First-principles data

Within r²SCAN-L, KZrF5 (space group Immm) (remark: doubtful: it includes the strain energy of another functional's geometry) is found to have an E_f of -3.61 eV atom⁻¹.
the Na2CN2(100) surface (space group C2/m) (slab thickness = 7.1 Å) was studied in DFT (r2SCAN), where its surface energy γ equals 0.69 J m-2.
Within hybrid DFT (HSE06), Al on the Pb site (AlPb) (site 1 of 2) in MgPb4S5 (space group C2/m) (sublattice concentration 1/12) is found to have a calculated largest energy gap near the Fermi level of 1.057 eV and a calculated energy gap between occupied and unoccupied states of 0.000 eV.
the Pd8CuIn2(100) surface (space group C2/m) (slab thickness = 20.0 Å) was studied in r²SCAN+SOC, where its E_vac − EF equals 4.41 eV.
Hf8C2N3 (space group C2/m) was studied in DFT-PBEsol, where its average DOS within approximately ±0.4 eV of the Fermi level equals 0.434 states/eV per atom, its G_Hill equals 110.4 GPa, its isotropic Young's modulus in the Voigt–Reuss–Hill (VRH) scheme equals 280.4 GPa, its Poisson's ratio (Voigt–Reuss–Hill average) equals 0.270, its longitudinal sound speed in the polycrystalline material equals 5.122 km/s and its transverse sound velocity vt of the polycrystalline aggregate equals 2.874 km/s.
Within HLE17, Rb2Be8AsP5 (space group P2/m) is found to have a calculated Eg of 1.36 eV.
Within DFT-PBEsol, a neutral vacancy on the Sc sublattice (VSc) (site 1 of 2) in Sc6Sb5Se (space group C2/m) (36-atom host supercell) is found to have an average DOS within approximately ±0.4 eV of the Fermi level of 0.292 states/eV per atom.
Within DFT (LDA), the ZnAlPS(11-20) surface (space group R3m) (slab thickness = 17.2 Å) is found to have an EA of 4.15 eV.
Within DFT-PBEsol, Sc2SnN (space group P63/mmc) is found to have an average volume per atom of 16.5 Å³ per atom.
Within HISS, the Ba2CdAsBi(110) surface (space group Cmc21) (slab thickness = 13.7 Å) is found to have an E_vac − E_VBM of 2.89 eV.
A neutral vacancy on the Sn sublattice (VSn) in La3Rh2PtSn3 (space group P31m) (27-atom supercell, elemental reference states) was studied in DFT-PBEsol, where its formation enthalpy equals 2.51 eV.
Ca2Zn3 (space group Immm) was studied in DFT-PBEsol, where its incompressibility equals 45 GPa.